BLYP predicts that a free-standing 2D crystal of BiTeI has a softest optical mode frequency at q = 0 (negative if unstable) of 56.43 cm⁻¹.
PBEsol gives NiSi2 (Fm-3m) a softest optical mode frequency at q = 0 (negative if unstable) of 310.2 cm⁻¹.
MACE-MPA-0 (machine-learned potential) predicts that TaWReAsP2 (Cm) has a softest optical mode frequency at q = 0 (negative if unstable) of -50.21 cm⁻¹.
PBEsol gives argutite (GeO2) a softest optical mode frequency at q = 0 (negative if unstable) of 148.6 cm⁻¹.
PBE gives TlGaPAs (Pmm2) a softest optical mode frequency at q = 0 (negative if unstable) of 50.27 cm⁻¹.
PBE predicts that a free-standing 2D crystal of ZrS2 (uniaxial Δa/a_0 = -0.75%, with a the shortest lattice vector) has a softest optical mode frequency at q = 0 (negative if unstable) of 144.4 cm⁻¹.
PBE gives ordered Al0.5Ga0.5 (P4/mmm) (external pressure of 2 GPa) a softest optical mode frequency at q = 0 (negative if unstable) of 134.6 cm⁻¹.
PBE gives a free-standing 2D crystal of YZrCl2 (biaxial in-plane strain ε = +2.4%) a softest optical mode frequency at q = 0 (negative if unstable) of 74.77 cm⁻¹.
PBEsol gives a free-standing 2D crystal of ordered Sn0.5Ge0.5Se (ε_yy = +3.2%, other strain components zero, y in-plane and ⊥ shortest lattice vector) a softest optical mode frequency at q = 0 (negative if unstable) of 59.64 cm⁻¹.
PET-OMAD-S (machine-learned potential) gives cubic perovskite SrTiO3 a softest optical mode frequency at q = 0 (negative if unstable) of -63.12 cm⁻¹.
MACE-MPA-0 (machine-learned potential) gives L10 PtZn (P4/mmm) (-1.2% equibiaxial strain in (001)) a softest optical mode frequency at q = 0 (negative if unstable) of 136.0 cm⁻¹.
PET-OMat-S (machine-learned potential) gives P2TeO8 (Pnnm) a softest optical mode frequency at q = 0 (negative if unstable) of -53.59 cm⁻¹.
GFN1-xTB (tight binding) gives ZrS3 (P2_1/m) ((001) in-plane biaxial strain of +2%, no out-of-plane cell relaxation) (remark: doubtful: it relaxed to a cell whose proportions differ from the given one's by over 8%) a softest optical mode frequency at q = 0 (negative if unstable) of 75.20 cm⁻¹.
PET-OMAD-S (machine-learned potential) predicts that TiNbSi4 (Amm2) has a softest optical mode frequency at q = 0 (negative if unstable) of 158.6 cm⁻¹.
r2SCAN gives CsCl-type AuZn (-3.6% equibiaxial strain in (001)) a softest optical mode frequency at q = 0 (negative if unstable) of 127.0 cm⁻¹.
PET-OMat-S (machine-learned potential) gives ordered CsGeBr1.5I1.5 (Cm) a softest optical mode frequency at q = 0 (negative if unstable) of 15.28 cm⁻¹.
PBE predicts that AlBN2 (P3m1) (applied [1-100]–[11-20] shear of +0.75%) has a softest optical mode frequency at q = 0 (negative if unstable) of 304.1 cm⁻¹.
MACE-MPA-0 (machine-learned potential) predicts that KBiNb2O6 (Pmm2) has a softest optical mode frequency at q = 0 (negative if unstable) of 46.88 cm⁻¹.
LDA gives orthorhombic GeS (+2.4% equibiaxial strain in (100)) a softest optical mode frequency at q = 0 (negative if unstable) of 51.76 cm⁻¹.
PET-OMat-S (machine-learned potential) gives NbNi2Zn (P4/mmm) a softest optical mode frequency at q = 0 (negative if unstable) of 143.4 cm⁻¹.
LDA predicts that cadmoselite (CdSe) has a softest optical mode frequency at q = 0 (negative if unstable) of 29.83 cm⁻¹.
PET-OMat-S (machine-learned potential) predicts that Fe2CoPt2 (I4mm) has a softest optical mode frequency at q = 0 (negative if unstable) of 77.33 cm⁻¹.
MACE-MPA-0 (machine-learned potential) gives HfNbSi2O8 (I-4m2) a softest optical mode frequency at q = 0 (negative if unstable) of 144.4 cm⁻¹.
Stillinger-Weber (force field) predicts that ordered Hg0.2Zn0.8S0.6Se0.4 (Cm) has a softest optical mode frequency at q = 0 (negative if unstable) of 38.59 cm⁻¹.
PET-OMAD-S (machine-learned potential) predicts that SnGe (Fmmm) (+2.25% shear strain between [010] and [100]) has a softest optical mode frequency at q = 0 (negative if unstable) of 42.22 cm⁻¹.
PBEsol predicts that ZnSiN2 (P3m1) (+1.5% equibiaxial strain in (0001)) has a softest optical mode frequency at q = 0 (negative if unstable) of 162.0 cm⁻¹.
r2SCAN gives B1 PbS (uniaxial strain ∥ [001]: +2.4%) a softest optical mode frequency at q = 0 (negative if unstable) of -43.91 cm⁻¹.
PET-OMAD-S (machine-learned potential) gives B2 MgLa (Pm-3m) ((001) in-plane biaxial strain of -3%, no out-of-plane cell relaxation) a softest optical mode frequency at q = 0 (negative if unstable) of 206.5 cm⁻¹.
SevenNet-l3i5 (machine-learned potential) gives Ba2BiNbO6 (Pmm2) a softest optical mode frequency at q = 0 (negative if unstable) of -150.8 cm⁻¹.
PBEsol gives Ca2TiSnO6 (P4/mmm) a softest optical mode frequency at q = 0 (negative if unstable) of -214.2 cm⁻¹.
SevenNet-l3i5+D3(BJ) (machine-learned potential) predicts that Cu2InAlO4 (P-3m1) has a softest optical mode frequency at q = 0 (negative if unstable) of 51.52 cm⁻¹.
MACE-MPA-0 (machine-learned potential) gives ordered Na0.5Li0.5CuSe (Immm) a softest optical mode frequency at q = 0 (negative if unstable) of -35.52 cm⁻¹.